rVV10 gives Ga2Te3Se2 [C2/m] a bulk modulus of 22 GPa.
MACE-MPA-0 (machine-learned potential) gives Mn2 Re1 Ta4 W1 [Pmm2, No. 25] a bulk modulus of 301 GPa.
PET-OMat-S (machine-learned potential) gives Ag3 Al8 Au4 Pt1 [P1, No. 1] a bulk modulus of 96 GPa.
GGA-PBEsol predicts that Tl2TaCl6 [P-3m1] has a bulk modulus of 13 GPa.
GGA-PBEsol predicts that Ca8 Rh1 [Fm-3m, No. 225] has a bulk modulus of 20 GPa.
GGA-PBEsol gives Ge5 Si3 Sn4 [Cm, No. 8] a bulk modulus of 61 GPa.
PET-MAD-S 1.6 (machine-learned potential) predicts that Hf1 Mo6 Ta5 [Immm, No. 71] has a bulk modulus of 178 GPa.
GGA-PBEsol gives In1 Pd2 Sb1 [P2<sub>1</sub>/c, No. 14] a bulk modulus of 114 GPa.
GGA-PBEsol gives ordered Sn<sub>0.25</sub>Ge<sub>0.75</sub>Se<sub>0.75</sub>Te<sub>0.25</sub> [R3m, No. 160] a bulk modulus of 46 GPa.
GGA-PBEsol predicts that Ga3Al5As6Sb2 [R3m] has a bulk modulus of 64 GPa.
GGA-PBEsol predicts that Na3YCl6 [R-3] has a bulk modulus of 22 GPa.
HSE predicts that La2SnPbO2 [P4mm] has a bulk modulus of 63 GPa.
GGA-PBEsol predicts that Au1 Ca1 Cu1 Ge2 [I-4m2, No. 119] has a bulk modulus of 86 GPa.
rVV10 gives ordered W<sub>0.5</sub>Mo<sub>0.5</sub>S<sub>0.5</sub>Se<sub>1.5</sub> [P2/m, No. 10] a bulk modulus of 52 GPa.
SevenNet-l3i5 (machine-learned potential) predicts that delafossite AgInO2 [R-3m] has a bulk modulus of 111 GPa.
GGA-PBEsol gives Ta3WRu2 [Imma] a bulk modulus of 273 GPa.